DFT results

Within PBEsol on HSE06 geometries, interstitial hafnium in Si (charge +2, spin 1, about C3v symmetry, nucleus: Si with 4 Si at 2.33 to 2.52 Å and 1 Hf at 2.52 Å, 2.52 Å from the atom with the most spin, mean of 3 alike) (remark: the ground state is unsure) is found to have an atomic spin population (Voronoi partitioning) of 0.049 electrons.
C on O's site next to C on O's site in monoclinic HfO2 (space group P21/c) (charge +1, spin 1/2, on the O site with 3 Hf at a mean 2.08 Å and the O site with 3 Hf at a mean 2.08 Å, about C1 symmetry, nucleus: Hf with 5 O at 2.08 to 2.18 Å and 2 C at 2.22 to 2.29 Å, 2.29 Å from the atom with the most spin) was studied in DD-PBE0 on HSE06 geometries, where its atomic spin population (Voronoi partitioning) equals 0.167 electrons.